Calculated properties

Formula & Space group & Case & Functional & Remark & Formation energy [eV] \\
\hline
Ta$_6$AlGe & Pm$\bar{3}$, no. 200 & neutral germanium-on-tantalum antisite defect ($\mathrm{Ge_{Ta}}$), 32-atom cell, from the pure elements & PET-OMat-S (machine-learned potential) & - & 0.1 \\
Hf$_4$ZnGaN$_2$ & P$\bar{6}$m2, no. 187 & neutral gallium monovacancy ($\mathrm{V_{Ga}}$), 32-atom cell, from the pure elements & r2SCAN meta-GGA & - & 3.1 \\
In$_4$GaBAs$_6$ & P1, no. 1 & neutral gallium-on-indium antisite defect ($\mathrm{Ga_{In}}$) (site 4 of 4), 36-atom cell, from the pure elements & PET-OMAD-S (machine-learned potential) & - & -0.3 \\
MgWPd$_6$ & P4/mmm, no. 123 & neutral palladium monovacancy ($\mathrm{V_{Pd}}$) (next to 2 Mg, 8 Pd and 2 W), 32-atom cell, from the pure elements & DFT (PBEsol) & - & 2.2 \\
Cd$_3$Sn$_3$WO$_{12}$ & R3, no. 146 & neutral cadmium-on-tin antisite defect ($\mathrm{Cd_{Sn}}$), 38-atom cell, from the pure elements & BEEF-vdW & doubtful: it includes the strain energy of another functional's geometry & 4.6 \\
Si$_2$GeSn & Ama2, no. 40 & neutral silicon monovacancy ($\mathrm{V_{Si}}$) (next to 1 Ge and 3 Si), 32-atom cell, from the pure elements & r²SCAN+SOC & doubtful: it includes the strain energy of another functional's geometry & -0.2 \\
In$_2$Bi$_2$Se$_5$ & P$\bar{3}$m1, no. 164 & neutral indium-on-selenium antisite defect ($\mathrm{In_{Se}}$) (next to 3 Bi and 3 In), 36-atom cell, from the pure elements & r²SCAN+D3(BJ) & - & 1.6 \\
TiRh$_4$Zn$_2$Ga & P4/mmm, no. 123 & neutral zinc-on-gallium antisite defect ($\mathrm{Zn_{Ga}}$), 32-atom cell, from the pure elements & HSE06 hybrid DFT & doubtful: it includes the strain energy of another functional's geometry & 0.9 \\
Zr$_2$CoPt$_3$Si$_4$ & P$\bar{4}$m2, no. 115 & neutral zirconium monovacancy ($\mathrm{V_{Zr}}$), 40-atom cell, from the pure elements & AM05 & doubtful: it includes the strain energy of another functional's geometry & 4.3 \\
K$_2$PdF$_3$Cl & Amm2, no. 38 & neutral palladium monovacancy ($\mathrm{V_{Pd}}$), 28-atom cell, from the pure elements & vdW-DF & doubtful: it includes the strain energy of another functional's geometry & 2.9 \\
Co$_7$Cu & Fm$\bar{3}$m, no. 225 & neutral cobalt-on-copper antisite defect ($\mathrm{Co_{Cu}}$), 32-atom cell, Cu-rich & r²SCAN+rVV10 & - & -0.7 \\
Ti$_4$PdS$_8$ & I$\bar{4}$m2, no. 119 & neutral sulfur monovacancy ($\mathrm{V_{S}}$) (3-fold site), 26-atom cell, from the pure elements & PET-OMat-S (machine-learned potential) & - & 1.6 \\
In5AlN4As2 & P3m1 & neutral As vacancy (next to 4 In), 36-atom cell, from the pure elements & WC & doubtful: it includes the strain energy of another functional's geometry & -1.2 \\
La$_5$Pd$_2$Ga & Fmmm, no. 69 & neutral lanthanum monovacancy ($\mathrm{V_{La}}$) (14-fold site), 32-atom cell, from the pure elements & r²SCAN+SOC & doubtful: it includes the strain energy of another functional's geometry & 0.9 \\
Ti$_4$Pt$_4$Ge$_3$Si & Cm, no. 8 & neutral platinum-on-germanium antisite defect ($\mathrm{Pt_{Ge}}$) (site 1 of 3), 36-atom cell, from the pure elements & MACE-MPA-0 (machine-learned potential) & - & 1.1 \\
Sn$_7$Ge$_4$Si & P3m1, no. 156 & neutral germanium interstitial ($\mathrm{Ge_{i}}$), 36-atom cell, from the pure elements & DFT-LDA & doubtful: it includes the strain energy of another functional's geometry & 1.6 \\